Computed values

Crystal & Case & Functional & Remark & Result \\
\hline
two-atom system of uncharged Be and K in free space & state: lowest found, energy reference: free atoms & scalar-relativistic LDA & not checked against measurements & interaction energy (0.3 Å apart) 830.7 eV; interaction energy (0.35 Å apart) 580.3 eV; interaction energy (0.4 Å apart) 417.2 eV; interaction energy (0.45 Å apart) 309.2 eV; interaction energy (0.5 Å apart) 236.1 eV; interaction energy (0.6 Å apart) 149.2 eV \\
single Cu adatom on the W(110) surface alloy with 25 at.% Sn in the outermost layer & - & r²SCAN+rVV10 & this method missed its lab check on metal adatoms; the added element's arrangement is assumed & adsorption energy from the free atom (negative if bound) -3.586 eV \\
an isolated pair of neutral Sr and Mo atoms & lowest electronic state found, relative to the separate atoms & scalar-relativistic CCSD(T) & not checked against measurements & interaction energy (0.9 Å apart) 313.5 eV; interaction energy (1 Å apart) 200.4 eV; interaction energy (1.1 Å apart) 128.7 eV; interaction energy (1.2 Å apart) 83.62 eV; interaction energy (1.3 Å apart) 55.03 eV; interaction energy (1.4 Å apart) 36.02 eV \\
F_O substitution in the TiN(001)/amorphous ZrO2/TiN(001) sandwich containing 5.2 extra O per nm² & 1.9 angstrom from the electrode's outer atomic plane at interface no. 1, bonding partners 1 Ti and 2 Zr, 8.6×10¹³ per square centimetre & LAK & one site in one model; not checked against measurements & formation energy at the electrode's Fermi level (against F2 molecules and O2 molecules) -0.40 eV \\
gas-phase electron–NiI(NH2) collision process yielding the Ni(NH2)⁺ fragment ion, a neutral I atom and 2 free electrons & - & r²SCAN-D4//ωB97X-D3(BJ) & not checked against measurements & thermochemical threshold energy at 0 K 10.82 eV \\
a free-standing (001) film of 6 cation layers cut from α-PbO2-type (Pbcn) SnO2 & indexed on a 4.7 × 5.7 × 5.2 Å cell, bare & r²SCAN+rVV10 & not checked against measurements & surface energy (mean of both faces) 1.94 J/m2; energy relative to the bulk rutile (P42/mnm) phase 587.9 meV per cation; energy of the crystal that it was cut from relative to the bulk rutile (P42/mnm) phase 41.3 meV per cation; magnitude of the difference between its faces' vacuum levels 0.00 eV \\
gas-phase reaction MoOF4 + cyclo[NHSiH2NHSiH2] → Mo(cyclo[NSiH2NHSiH2])(OH)F4 & second reactant: a molecular model of a silazane ring of two Si; surface modeled: silicon nitride & ωB97M-V//ωB97X-D3(BJ) (ωB97X-V for some structures) & not checked against measurements; a structure keeps a stray imaginary mode & reaction enthalpy at 298 K 38.5 kJ/mol; Gibbs energy of reaction at 100 °C and 1 bar 102.0 kJ/mol; Gibbs energy of reaction at 200 °C and 1 bar 119.6 kJ/mol; Gibbs energy of reaction at 300 °C and 1 bar 137.1 kJ/mol; Gibbs energy of reaction at 400 °C and 1 bar 154.4 kJ/mol \\
α-cristobalite SiO2(101) with 4.9 single silanols per nm² & O atom (in Cl3MoO; bonded to Mo) of the adsorbed product of the step O-H* + MoOCl4 → O-MoOCl3* + HCl, coverage 0.61 per nm² & HSE06 ΔSCF on r²SCAN+rVV10 geometries & not checked against measurements; the product may have lower forms; less sure, as electrons probably drifted into a level that the hole pulls down & core-level O 1s binding-energy shift (relative to O bonded to Mo in gaseous MoOCl4) -0.59 eV \\